Sodium on the strontium site in rhombohedral O6 Rh1 Sc1 Sr3 (space group No. 167) (1 in 12) was studied in DFT (r2SCAN), where its substitution energy equals 3.62 eV.

Within DFT (r2SCAN), palladium on the nickel site (next to 6 Fe and 6 Ni) in trigonal Fe2 Ni7 (space group No. 162) (1 in 21) is found to have a substitution energy of 0.31 eV.

Within PET-OMat-S (machine-learned potential), bismuth on the tin site (site 2 of 3) in monoclinic Si13 Sn3 (space group No. 6) (1 in 6) is found to have a substitution energy of 0.93 eV.

Within hybrid DFT (HSE06), Tc substituting for Ru (site 1 of 3) in Ru2Ge3 (space group P-4c2) (1 in 16) (remark: doubtful: it includes the strain energy of another functional's geometry) is found to have a substitution energy of 1.23 eV.

Within MS1, bromine on the oxygen site (site 4 of 5) in orthorhombic O7 Sr2 Ta2 (space group No. 63) (1 in 28) (remark: doubtful: it includes the strain energy of another functional's geometry) is found to have a substitution energy of 4.21 eV.

Chlorine on the nitrogen site (site 1 of 5) in trigonal Mo1 N5 Ta1 W3 (space group No. 156) (1 in 20) was studied in hybrid DFT (HSE06), where its substitution energy equals 5.36 eV.

Selenium on the tellurium site (site 2 of 2) in mitrofanovite Pt3Te4 (1 in 16) was studied in rev-vdW-DF2 (remark: doubtful: it includes the strain energy of another functional's geometry), where its substitution energy equals 0.05 eV.

Nickel on the chromium site (site 1 of 2) in monoclinic Ca1 Cr1 F5 (space group No. 12) (1 in 4) was studied in DFT (PBEsol), where its substitution energy equals 3.89 eV.

Within SOGGA, Mg substituting for Ag (site 1 of 2) in Ag6InSb (space group P-6m2) (1 in 18) (remark: doubtful) is found to have a substitution energy of -0.40 eV.

Aluminum on the gallium site in tetragonal Ga1 Ir2 Ti1 (space group No. 123) (1 in 8) was studied in hybrid DFT (HSE06) (remark: doubtful: it includes the strain energy of another functional's geometry), where its substitution energy equals -0.90 eV.

Within DFT (PBEsol), hafnium on the zirconium site in tetragonal Ge2 Mo1 Zr2 (space group No. 127) (1 in 12) is found to have a substitution energy of 0.20 eV.

Within DFT (PBEsol), silicon on the aluminum site (site 1 of 2) in tetragonal Al3 As4 Ga1 (space group No. 121) (1 in 15) (remark: doubtful) is found to have a substitution energy of 1.57 eV.